Relaxed structures from a DFT study of C on N's site in BN (P63/mmc)

They can include metastable forms and reference structures, such as a clean host or a free molecule. Learned potentials proposed many of the starting structures, and made any amorphous part.

A periodic cell (B84CN83, charge -1), relaxed in HSE06:
168
Lattice="-8.764 6.5056 -6.661 -8.764 6.5056 6.661 8.764 6.5056 -6.661" pbc="T T T"
C 0.005 11.582 -11.658
B -1.264 12.314 -11.658
N -1.266 13.779 -11.657
B 0 11.564 -8.352
B -6.259 9.394 -8.325
B -3.754 9.396 -8.329
B -1.25 9.397 -8.333
B 1.25 9.397 -8.333
B 3.754 9.396 -8.329
N -5.007 10.118 -8.327
N -2.503 10.118 -8.328
N 0 10.117 -8.324
N 2.504 10.118 -8.328
B -5.007 11.564 -8.327
B -2.501 11.565 -8.332
N -6.26 12.286 -8.326
N -3.756 12.287 -8.326
N -1.253 12.287 -8.323
B -6.26 13.733 -8.324
B -3.756 13.732 -8.328
B -1.251 13.73 -8.333
N -5.008 14.455 -8.325
N -2.504 14.455 -8.327
B -5.01 15.901 -8.324
N -6.26 16.624 -8.324
N -6.219 5.076 -4.996
N -3.734 5.073 -4.996
N -1.242 5.073 -4.996
N 1.252 5.073 -4.996
N 3.743 5.073 -4.996
N 6.229 5.076 -4.996
B -7.49 5.809 -4.996
B -4.99 5.795 -4.996
B -2.492 5.797 -4.996
B 0.005 5.797 -4.996
B 2.502 5.797 -4.996
B 5 5.796 -4.996
N -4.992 7.249 -4.996
N -2.493 7.243 -4.996
N 0.005 7.242 -4.996
N 2.503 7.243 -4.996
N 5.001 7.249 -4.996
N -7.489 7.274 -4.996
B -8.759 7.967 -4.996
B -6.25 7.978 -4.996
B -3.748 7.966 -4.996
B -1.246 7.966 -4.996
B 1.255 7.966 -4.996
B 3.758 7.966 -4.996
B 6.26 7.978 -4.996
N -8.759 9.422 -4.996
N -6.246 9.426 -4.996
N -3.745 9.414 -4.996
N -1.245 9.411 -4.996
N 1.255 9.411 -4.996
N 3.754 9.414 -4.996
B -10.012 10.139 -4.996
B -7.506 10.139 -4.996
B -4.997 10.139 -4.996
B -2.496 10.135 -4.996
B 0.005 10.134 -4.996
B 2.506 10.135 -4.996
N -10.014 11.583 -4.996
N -7.504 11.583 -4.996
N -4.995 11.582 -4.996
N -2.495 11.58 -4.996
N 0.005 11.579 -4.996
B -8.759 12.306 -4.996
B -6.25 12.301 -4.996
B -3.746 12.304 -4.996
B -1.245 12.302 -4.996
N -8.759 13.742 -4.996
N -6.244 13.739 -4.996
N -3.743 13.747 -4.996
N -1.244 13.746 -4.996
B -10.02 14.465 -4.996
B -7.498 14.465 -4.996
B -4.998 14.471 -4.996
B -2.495 14.47 -4.996
N -10.029 15.889 -4.996
N -7.49 15.889 -4.996
N -4.992 15.913 -4.996
B -8.759 16.623 -4.997
B -6.255 16.642 -4.996
B -2.504 2.888 -1.664
B 0 2.887 -1.661
N -3.756 3.613 -1.666
N -1.252 3.612 -1.664
N 1.252 3.612 -1.664
B -6.262 5.059 -1.671
B -3.757 5.058 -1.666
B -1.252 5.057 -1.663
B 1.252 5.057 -1.663
N -7.511 5.782 -1.662
N -5.007 5.781 -1.666
N -2.503 5.781 -1.665
N 0 5.78 -1.664
B -7.512 7.224 -1.672
B -5.007 7.226 -1.667
B -2.503 7.227 -1.663
B 0 7.227 -1.662
N -8.764 7.949 -1.667
N -6.259 7.95 -1.666
N -3.755 7.95 -1.664
N -1.251 7.949 -1.664
N 1.252 7.949 -1.664
B -11.268 9.394 -1.667
B -8.764 9.393 -1.67
B -6.259 9.394 -1.667
B -3.754 9.396 -1.663
B -1.25 9.397 -1.659
B 1.25 9.397 -1.659
N -12.52 10.118 -1.665
N -10.016 10.118 -1.667
N -7.512 10.118 -1.667
N -5.007 10.118 -1.665
N -2.503 10.118 -1.664
N 0 10.117 -1.668
B -15.026 11.565 -1.659
B -12.521 11.564 -1.665
B -10.016 11.563 -1.668
B -7.512 11.563 -1.668
B -5.007 11.564 -1.665
B -2.501 11.565 -1.659
N -13.771 12.287 -1.665
N -11.267 12.286 -1.666
N -8.764 12.286 -1.666
N -6.26 12.286 -1.666
N -3.756 12.287 -1.666
N -1.253 12.287 -1.669
B -13.771 13.732 -1.664
B -11.267 13.733 -1.668
B -8.764 13.733 -1.669
B -6.261 13.733 -1.668
B -3.756 13.732 -1.664
B -1.251 13.73 -1.659
N -15.023 14.455 -1.665
N -12.519 14.455 -1.667
N -10.015 14.455 -1.667
N -7.512 14.455 -1.667
N -5.008 14.455 -1.667
N -2.504 14.455 -1.665
B 0 11.564 -1.64
N -2.508 2.92 1.665
B -3.757 3.633 1.665
N -6.26 5.074 1.665
N -3.76 5.076 1.665
B -7.509 5.796 1.665
B -5.009 5.798 1.665
B -2.505 5.796 1.665
N -7.51 7.241 1.665
N -5.011 7.242 1.665
N -2.511 7.234 1.665
B -8.759 7.964 1.665
B -6.259 7.965 1.665
B -3.757 7.966 1.665
N -11.256 9.409 1.665
N -8.759 9.409 1.665
N -6.262 9.409 1.665
N -3.762 9.407 1.665
B -12.51 10.133 1.665
B -10.009 10.133 1.665
B -7.509 10.133 1.665
B -5.008 10.133 1.665
B -2.5 10.136 1.665
N -7.511 5.782 4.992
B -7.512 7.224 5.002
N -8.764 7.949 4.998

A periodic cell (B84CN83, charge +1), relaxed in HSE06:
168
Lattice="-8.764 6.5056 -6.661 -8.764 6.5056 6.661 8.764 6.5056 -6.661" pbc="T T T"
N 0.039 11.577 -11.657
B -1.164 12.338 -11.656
N -1.222 13.76 -11.656
B -3.753 9.39 -8.352
B -1.246 9.39 -8.351
N -5.003 10.115 -8.352
N -2.5 10.114 -8.367
N 0.004 10.115 -8.352
B -2.5 11.561 -8.358
N -3.752 12.284 -8.363
N -1.247 12.284 -8.362
N -2.5 14.452 -8.351
B -6.257 9.391 -8.337
B 1.258 9.391 -8.337
B 3.76 9.392 -8.321
N 2.508 10.115 -8.331
B -5.006 11.56 -8.348
B 0.006 11.56 -8.347
N -6.256 12.283 -8.338
B -6.256 13.729 -8.331
B -3.753 13.73 -8.348
B -1.246 13.73 -8.347
N -5.004 14.452 -8.337
B -5.004 15.898 -8.331
N -6.256 16.62 -8.321
N -6.236 5.067 -4.996
N -3.745 5.067 -4.997
N -1.252 5.067 -4.997
N 1.24 5.067 -4.996
N 3.728 5.071 -4.996
C 6.266 5.062 -4.995
B -7.47 5.796 -4.996
B -4.988 5.793 -4.996
B -2.498 5.793 -4.997
B -0.009 5.793 -4.997
B 2.473 5.796 -4.996
B 4.931 5.832 -4.995
N -7.492 7.239 -4.996
N -4.994 7.237 -4.997
N -2.498 7.237 -4.997
N -0.002 7.237 -4.997
N 2.495 7.239 -4.996
N 4.989 7.254 -4.996
B -8.731 7.978 -4.996
B -6.237 7.965 -4.996
B -3.745 7.962 -4.997
B -1.252 7.962 -4.997
B 1.241 7.965 -4.997
B 3.735 7.978 -4.996
B 6.266 7.963 -4.996
N -8.745 9.411 -4.996
N -6.245 9.406 -4.996
N -3.747 9.407 -4.997
N -1.249 9.407 -4.997
N 1.248 9.406 -4.997
N 3.749 9.411 -4.996
B -10.003 10.122 -4.996
B -7.492 10.131 -4.996
B -4.995 10.131 -4.996
B -2.498 10.13 -4.997
B -0.001 10.131 -4.997
B 2.496 10.131 -4.996
N -10.007 11.561 -4.996
N -7.497 11.57 -4.996
N -4.998 11.575 -4.996
N -2.498 11.575 -4.996
N 0.002 11.575 -4.996
B -8.75 12.28 -4.996
B -6.248 12.295 -4.996
B -3.749 12.299 -4.996
B -1.248 12.299 -4.996
N -8.749 13.722 -4.996
N -6.251 13.741 -4.996
N -3.749 13.743 -4.996
N -1.247 13.743 -4.996
B -10 14.424 -4.996
B -7.502 14.453 -4.996
B -4.999 14.464 -4.996
B -2.498 14.466 -4.996
N -10 15.872 -4.996
N -7.506 15.907 -4.996
N -5 15.91 -4.996
B -8.747 16.622 -4.996
B -6.244 16.633 -4.996
B -2.5 2.888 -1.652
B 0.004 2.887 -1.661
N -3.752 3.609 -1.654
N -1.248 3.609 -1.655
N 1.256 3.609 -1.671
B -6.255 5.055 -1.669
B -3.752 5.055 -1.658
B -1.247 5.055 -1.658
B 1.256 5.055 -1.669
N -7.508 5.778 -1.676
N -5.004 5.778 -1.661
N -2.5 5.778 -1.654
N 0.004 5.778 -1.662
B -7.507 7.223 -1.669
B -5.004 7.222 -1.657
B -2.5 7.223 -1.652
B 0.004 7.222 -1.658
N -8.76 7.946 -1.675
N -6.256 7.946 -1.659
N 1.257 7.946 -1.66
B -11.264 9.393 -1.679
B -8.76 9.392 -1.669
B -6.257 9.391 -1.655
B 1.258 9.391 -1.655
N -12.516 10.115 -1.676
N -10.012 10.115 -1.676
N -7.507 10.115 -1.66
B -15.019 11.56 -1.662
B -12.516 11.56 -1.674
B -10.011 11.56 -1.673
B -7.508 11.56 -1.661
N -13.768 12.283 -1.67
N -11.264 12.283 -1.678
N -8.76 12.283 -1.669
N -6.256 12.283 -1.653
B -13.768 13.728 -1.674
B -11.264 13.728 -1.68
B -8.76 13.728 -1.674
B -6.256 13.729 -1.661
N -15.02 14.452 -1.672
N -12.516 14.452 -1.684
N -10.011 14.452 -1.684
N -7.507 14.452 -1.671
N -5.004 14.452 -1.654
N -3.752 7.946 -1.648
N -1.247 7.946 -1.648
B -3.753 9.39 -1.641
B -1.247 9.39 -1.642
N -5.003 10.115 -1.64
N -2.5 10.114 -1.627
N 0.004 10.115 -1.64
B -5.006 11.56 -1.644
B -2.5 11.56 -1.635
B 0.006 11.56 -1.644
N -3.752 12.284 -1.628
N -1.247 12.283 -1.629
B -3.753 13.73 -1.644
B -1.247 13.73 -1.644
N -2.5 14.452 -1.64
N -2.498 2.89 1.665
B -3.758 3.616 1.665
N -6.263 5.064 1.665
N -3.753 5.056 1.665
B -7.513 5.79 1.665
B -5.01 5.774 1.665
B -2.498 5.769 1.665
N -7.51 7.235 1.665
N -5.011 7.217 1.665
N -2.498 7.216 1.665
B -6.259 7.948 1.665
B -3.76 7.919 1.665
B -8.762 7.959 1.665
N -11.262 9.405 1.665
N -8.761 9.404 1.665
N -6.255 9.402 1.665
N -3.76 9.366 1.665
B -2.498 10.026 1.666
B -12.511 10.128 1.665
B -10.014 10.128 1.665
B -7.516 10.128 1.665
B -5.014 10.116 1.665
N -7.508 5.778 5.007
B -7.508 7.223 5
N -8.76 7.946 5.007

A periodic cell (B84CN83, charge +1), relaxed in HSE06:
168
Lattice="-8.764 6.5056 -6.661 -8.764 6.5056 6.661 8.764 6.5056 -6.661" pbc="T T T"
N -0.03 11.581 -11.657
B -1.285 12.306 -11.658
N -1.263 13.749 -11.659
N 0.002 10.121 -8.35
N 2.506 10.12 -8.364
B -6.258 9.399 -8.314
B -3.754 9.398 -8.322
B -1.252 9.397 -8.336
B 1.253 9.395 -8.349
B 3.759 9.395 -8.349
N -5.006 10.12 -8.317
N -2.502 10.12 -8.331
B -5.006 11.566 -8.319
B -2.503 11.566 -8.33
B 0 11.566 -8.346
N -6.258 12.289 -8.315
N -3.754 12.289 -8.323
N -1.25 12.289 -8.336
B -6.258 13.734 -8.313
B -3.754 13.733 -8.319
B -1.25 13.734 -8.329
N -5.006 14.457 -8.309
N -2.502 14.457 -8.32
B -5.005 15.901 -8.303
N -6.258 16.625 -8.288
C -6.257 5.066 -4.994
N -3.719 5.076 -4.996
N -1.231 5.071 -4.998
N 1.261 5.072 -4.999
N 3.754 5.072 -4.999
N 6.245 5.071 -4.998
B -7.591 5.837 -4.995
B -4.922 5.837 -4.995
B -2.464 5.8 -4.997
B 0.018 5.797 -4.998
B 2.507 5.797 -4.999
B 4.997 5.797 -4.999
N -2.487 7.243 -4.998
N 0.012 7.242 -4.999
N 2.507 7.242 -5
N 5.003 7.242 -4.999
N -7.533 7.259 -4.996
N -4.98 7.259 -4.996
B -8.787 7.983 -4.997
B -6.257 7.968 -4.996
B -3.726 7.983 -4.997
B -1.232 7.969 -4.998
B 1.261 7.967 -4.999
B 3.754 7.967 -5
B 6.246 7.969 -4.998
N -8.773 9.416 -4.997
N -6.257 9.4 -4.996
N -3.74 9.416 -4.997
N -1.239 9.41 -4.999
N 1.258 9.411 -5
N 3.756 9.411 -5
B -10.026 10.135 -4.998
B -7.516 10.126 -4.997
B -4.997 10.126 -4.997
B -2.487 10.135 -4.998
B 0.01 10.135 -4.999
B 2.507 10.135 -5
N -10.022 11.574 -4.998
N -7.512 11.566 -4.997
N -5.002 11.566 -4.997
N -2.492 11.574 -4.998
N 0.008 11.579 -4.999
B -8.768 12.284 -4.997
B -6.257 12.279 -4.997
B -3.745 12.284 -4.997
B -1.242 12.3 -4.998
N -8.769 13.727 -4.997
N -6.257 13.727 -4.997
N -3.744 13.727 -4.997
N -1.245 13.745 -4.998
B -7.519 14.429 -4.997
B -4.995 14.429 -4.997
B -10.017 14.458 -4.997
B -2.496 14.458 -4.997
N -10.013 15.912 -4.997
N -7.519 15.877 -4.996
N -4.995 15.877 -4.996
B -6.257 16.536 -4.995
B -8.772 16.626 -4.996
B -2.501 2.891 -1.675
B 0.002 2.892 -1.661
N -3.754 3.615 -1.689
N -1.25 3.615 -1.67
N 1.254 3.615 -1.655
B -6.258 5.061 -1.694
B -3.752 5.06 -1.684
B -1.25 5.06 -1.668
B 1.253 5.06 -1.658
N -7.51 5.784 -1.699
N -5.006 5.784 -1.698
N -2.502 5.783 -1.675
N 0.002 5.783 -1.661
B -7.511 7.23 -1.684
B -5.005 7.23 -1.684
B -2.502 7.229 -1.668
B 0.002 7.228 -1.657
N -8.762 7.952 -1.674
N -6.258 7.952 -1.688
N -3.754 7.952 -1.674
N -1.25 7.952 -1.659
B -11.265 9.397 -1.655
B -8.762 9.398 -1.669
B -6.258 9.399 -1.677
B -3.754 9.398 -1.669
B -1.251 9.397 -1.654
N -10.014 10.12 -1.66
N -7.51 10.12 -1.675
N -5.006 10.12 -1.675
N -2.502 10.12 -1.659
B -10.014 11.566 -1.662
B -7.511 11.566 -1.672
B -5.006 11.566 -1.672
B -2.503 11.566 -1.661
N -11.266 12.289 -1.654
N -8.762 12.289 -1.669
N -6.258 12.289 -1.677
N -3.754 12.289 -1.668
N -1.25 12.289 -1.653
B -11.266 13.734 -1.661
B -8.762 13.733 -1.673
B -6.258 13.734 -1.678
B -3.754 13.733 -1.673
B -1.25 13.734 -1.661
N -12.518 14.457 -1.655
N -10.014 14.457 -1.671
N -7.51 14.457 -1.682
N -5.006 14.457 -1.682
N -2.502 14.457 -1.67
N 1.254 7.952 -1.648
B 1.253 9.395 -1.642
N -12.518 10.12 -1.641
N 0.002 10.12 -1.64
B -15.022 11.566 -1.635
B -12.516 11.566 -1.645
B 0 11.566 -1.644
N -13.77 12.289 -1.63
B -13.769 13.736 -1.645
N -15.022 14.457 -1.641
N -2.51 2.905 1.662
B -3.76 3.629 1.661
N -6.257 5.074 1.661
N -3.757 5.073 1.661
B -7.507 5.797 1.661
B -5.006 5.797 1.661
B -2.507 5.794 1.662
N -7.508 7.242 1.662
N -5.006 7.242 1.662
N -2.504 7.24 1.663
B -8.757 7.963 1.662
B -6.257 7.965 1.662
B -3.756 7.963 1.662
N -11.264 9.406 1.664
N -8.758 9.409 1.663
N -6.257 9.409 1.662
N -3.755 9.409 1.663
B -12.505 10.121 1.665
B -10.003 10.132 1.663
B -7.505 10.133 1.662
B -5.008 10.133 1.662
B -2.511 10.132 1.663
N -7.51 5.783 5.032
B -7.511 7.23 5.016
N -8.762 7.952 5.007

A periodic cell (B84CN83, charge -1), relaxed in HSE06:
168
Lattice="-8.764 6.5056 -6.661 -8.764 6.5056 6.661 8.764 6.5056 -6.661" pbc="T T T"
N -0.031 11.583 -11.658
B -1.26 12.302 -11.658
N -1.259 13.755 -11.658
B -6.259 9.388 -8.323
B -3.755 9.39 -8.325
B -1.249 9.392 -8.33
B 1.255 9.393 -8.334
B 3.755 9.393 -8.334
N -5.007 10.113 -8.326
N -2.503 10.114 -8.327
N 0.001 10.114 -8.329
N 2.505 10.113 -8.324
B -5.007 11.559 -8.325
B -2.503 11.56 -8.328
B 0.003 11.56 -8.333
N -6.259 12.282 -8.326
N -3.756 12.282 -8.326
N -1.252 12.283 -8.327
B -6.259 13.728 -8.323
B -3.756 13.728 -8.325
B -1.252 13.728 -8.328
N -5.008 14.451 -8.326
N -2.504 14.451 -8.326
B -5.009 15.898 -8.32
N -6.259 16.619 -8.329
C -6.255 5.077 -4.997
N -3.715 5.077 -4.997
N -1.23 5.074 -4.997
N 1.262 5.073 -4.997
N 3.755 5.073 -4.997
N 6.247 5.074 -4.997
B -7.524 5.81 -4.997
B -4.986 5.809 -4.997
B -2.486 5.796 -4.997
B 0.011 5.798 -4.997
B 2.509 5.798 -4.997
B 5.006 5.798 -4.997
N -2.488 7.25 -4.997
N 0.011 7.244 -4.997
N 2.509 7.243 -4.997
N 5.006 7.244 -4.997
N -7.526 7.275 -4.997
N -4.985 7.275 -4.997
B -8.764 7.979 -4.997
B -6.255 7.967 -4.997
B -3.746 7.979 -4.997
B -1.244 7.967 -4.997
B 1.258 7.967 -4.997
B 3.759 7.967 -4.997
B 6.261 7.967 -4.997
N -8.768 9.427 -4.997
N -6.255 9.423 -4.997
N -3.743 9.427 -4.997
N -1.241 9.415 -4.997
N 1.259 9.412 -4.997
N 3.758 9.412 -4.997
B -10.017 10.14 -4.997
B -7.508 10.14 -4.997
B -5.002 10.14 -4.997
B -2.493 10.14 -4.997
B 0.008 10.136 -4.997
B 2.509 10.135 -4.996
N -10.02 11.583 -4.997
N -7.51 11.584 -4.997
N -5 11.584 -4.997
N -2.491 11.583 -4.997
N 0.009 11.58 -4.997
B -8.765 12.302 -4.997
B -6.255 12.307 -4.997
B -3.746 12.302 -4.997
B -1.242 12.305 -4.997
N -8.771 13.74 -4.997
N -6.255 13.743 -4.997
N -3.74 13.74 -4.997
N -1.24 13.748 -4.997
B -10.017 14.472 -4.997
B -7.516 14.466 -4.997
B -4.994 14.466 -4.997
B -2.494 14.472 -4.997
N -10.023 15.914 -4.997
N -7.525 15.89 -4.997
N -4.986 15.89 -4.997
B -8.76 16.643 -4.997
B -6.255 16.624 -4.997
B -2.505 2.886 -1.669
B 0 2.884 -1.664
N -3.756 3.609 -1.668
N -1.252 3.608 -1.666
N 1.252 3.608 -1.665
B -6.259 5.054 -1.691
B -3.758 5.055 -1.672
B -1.252 5.054 -1.667
B 1.253 5.053 -1.664
N -7.512 5.777 -1.662
N -5.006 5.777 -1.662
N -2.503 5.777 -1.666
N 0.001 5.777 -1.665
B -7.511 7.22 -1.672
B -5.008 7.22 -1.672
B -2.503 7.222 -1.667
B 0.001 7.223 -1.664
N -8.764 7.945 -1.666
N -6.259 7.945 -1.668
N -3.755 7.945 -1.666
N -1.251 7.946 -1.665
N 1.253 7.945 -1.665
B -11.269 9.392 -1.663
B -8.764 9.39 -1.668
B -6.259 9.389 -1.67
B -3.755 9.39 -1.668
B -1.249 9.392 -1.663
B 1.255 9.393 -1.659
N -12.52 10.114 -1.664
N -10.016 10.114 -1.666
N -7.512 10.113 -1.667
N -5.007 10.113 -1.667
N -2.503 10.114 -1.666
N 0.001 10.114 -1.664
B -12.522 11.56 -1.66
B -10.016 11.56 -1.665
B -7.511 11.559 -1.668
B -5.007 11.559 -1.668
B -2.503 11.56 -1.666
B 0.003 11.56 -1.66
N -13.77 12.283 -1.67
N -11.267 12.283 -1.666
N -8.763 12.282 -1.667
N -6.259 12.282 -1.667
N -3.756 12.282 -1.667
N -1.252 12.283 -1.666
B -13.772 13.725 -1.66
B -11.267 13.728 -1.665
B -8.763 13.728 -1.668
B -6.259 13.728 -1.67
B -3.756 13.728 -1.669
B -1.252 13.728 -1.665
N -15.023 14.451 -1.664
N -12.519 14.451 -1.666
N -10.015 14.451 -1.667
N -7.511 14.451 -1.667
N -5.008 14.451 -1.667
N -2.504 14.451 -1.667
B -15.023 11.56 -1.64
N -2.506 2.909 1.664
B -3.754 3.63 1.664
N -6.255 5.074 1.664
N -3.756 5.075 1.664
B -7.505 5.797 1.664
B -5.006 5.797 1.664
B -2.505 5.799 1.664
N -7.505 7.242 1.664
N -5.006 7.242 1.664
N -2.507 7.242 1.664
B -8.755 7.966 1.664
B -6.255 7.965 1.664
B -3.756 7.966 1.664
N -11.252 9.408 1.664
N -8.753 9.41 1.664
N -6.255 9.41 1.664
N -3.758 9.41 1.664
B -12.515 10.137 1.664
B -10.007 10.134 1.664
B -7.505 10.134 1.664
B -5.006 10.134 1.664
B -2.504 10.134 1.664
N -7.512 5.777 4.991
B -7.511 7.22 5.001
N -8.764 7.945 4.995
